Computed values

Task: estimate the r2SCAN result for the (210) surface of LaMg12 in I4/mmm.
Answer: surface energy σ 0.90 J/m²

Task: estimate the r2SCAN result for TiNbVB6 in P-6m2 (spin-orbit: if heavy).
Answer: r2SCAN resistivity of a square wire of width 8 nm at 300 K, including any spin-orbit correction 19.3 μΩ·cm

Q: What does r2SCAN+rVV10 give for WSeS in P-6m2?
A: The V/N is 19.4 Å³/atom.

Task: estimate the r2SCAN result for GaRhO3 in P63/mmc.
Answer: r2SCAN electronic dielectric constant 6.34